Computed values

NpOSe (P4/nmm, tetragonal) was studied in r2SCAN+SOC, where its total magnetic moment per atom equals 0.96 μB/atom.
Mg12S10TeSe (C2, monoclinic) was studied in optB88-vdW (remark: doubtful: it includes the strain energy of another functional's geometry), where its formation energy referenced to the C222 phases of Mg6S5Se and Mg6S5Te equals 1.046 meV atom⁻¹.